First-principles data

DFT-PBE run on CrNb2O6 in P42/mnm finished: largest atomic moment = 2.32 μB, magnetisation = 0.00 T, lead of parallel spins over the best other order = -30 meV per magnetic atom